crystal; space group; method; valence-band hole effective mass within the ab plane [m_e]; hole effective mass along [001] [m_e]
FrSb(AsO4)2; No. 147; r2SCAN meta-GGA; 8.2; 2.6